- Ti₄Zr₂C₅ [R3̄m, rhombohedral], neutral Ti on the Zr site, 33-atom cell, from the pure elements: PBEsol energy of formation 0.71 eV